Simulation summary

Crystal; System; Functional; Remark; Energy of dissociation at 0 K [eV]
gas-phase dissociation TaCl5(SMe2)⁻ → TaCl5⁻ + Me2S; -; ωB97M-V//ωB97X-D3(BJ); not checked against measurements; 0.72
gas-phase elimination of an atomic chlorine anion from HfH₂Cl₂⁻ to leave HfH₂Cl; -; ωB97M-V//ωB97X-D3(BJ); not checked against measurements; 2.84
bond cleavage in isolated TiF₄(CO)⁻ giving TiF₄⁻ + CO; -; ωB97M-V//ωB97X-D3(BJ); not checked against measurements; 0.06
gas-phase fragmentation [TaCl₄(NH₂)]⁺ → [TaCl₄]⁺ + NH₂; -; ωB97M-V//ωB97X-D3(BJ); not checked against measurements; 1.31
gas-phase release of a singly charged fluorine cation from TaHF⁺ to form TaH; -; ωB97M-V//ωB97X-D3(BJ); "not checked against measurements; includes a large, rough spin-orbit shift; a ground state's spin is unsure"; 16.18
gas-phase dissociation In(MeCp)Me2⁺ → In(MeCp)Me + CH3⁺; -; ωB97M-V//ωB97X-D3(BJ); not checked against measurements; 5.15
the gas-phase dissociation RuH4⁺ (rearranged) → RuH3 + H⁺; -; ωB97M-V//ωB97X-D3(BJ); not checked against measurements; 8.54
NC₄H₈⁻ loss from SnCl₃(NC₄H₈)⁻ to form SnCl₃ in the gas phase; ligand: pyrrolidino; ωB97M-V//ωB97X-D3(BJ); not checked against measurements; 3.97
the gas-phase dissociation SH⁻ → S + H⁻; -; ωB97M-V//ωB97X-D3(BJ); not checked against measurements; 5.18
bond scission of LuCl⁺ in vacuum leading to separated Lu⁺ and Cl; -; ωB97M-V//ωB97X-D3(BJ); not checked against measurements; 3.68
gas-phase dissociation GeH2(vinyl)⁺ → GeH2⁺ (as loosely held pieces) + C2H3; -; ωB97M-V//ωB97X-D3(BJ); not checked against measurements; 4.15
gas-phase dissociation GeH3(OtBu)⁺ → GeH2(OtBu) + H⁺; -; ωB97M-V//ωB97X-D3(BJ); not checked against measurements; 7.87
gas-phase elimination of an atomic hydrogen anion from WH₂Cl₂⁻ to leave WHCl₂; -; ωB97M-V//ωB97X-D3(BJ); not checked against measurements; 3.97
gas-phase dissociation SiEt(NMe2)2⁺ → SiEt(NMe2) + NMe2⁺; -; ωB97M-V//ωB97X-D3(BJ); "not checked against measurements; a ground state's spin is unsure; the ion is taken intact, though it has a lower isomer"; 5.97
gas-phase H-loss channel [CH₂FI]⁺ → [CHFI]⁺ + H; -; ωB97M-V//ωB97X-D3(BJ); not checked against measurements; 2.62
gas-phase dissociation SbH2(OiPr)⁻ → SbH(OiPr) + H⁻; -; ωB97M-V//ωB97X-D3(BJ); not checked against measurements; 2.04